Simulation summary

Task: estimate the r2SCAN result for an O atom (bonded to 2 Ga and 1 Zn; to 1 In, 1 Ga and 1 Zn without the defect; 3.45 Å from the defect) at interstitial H (charge -1; as a hydroxyl; nearest metals Ga at 2.4 Å, In at 2.5 Å, In at 2.7 Å, In at 2.9 Å and In at 3.1 Å) in amorphous InGaZnO$_{4}$ (a-InGaZnO$_{4}$) (remark: not checked against measurements; a learned potential made the glass; metals trap two of the electrons, and in HSE06 such forms are almost never as stable as charge +1; includes a lasting rearrangement of the glass; without the cell's charged background, about 0.2 eV higher per unit of positive charge; with the core hole its sign may differ).
Answer: initial-state chemical shift of the O 1s binding energy from its mean in the defect-free film 0.55 eV and O 1s binding energy shift in the initial-state approximation, relative to the same atom without the defect 0.55 eV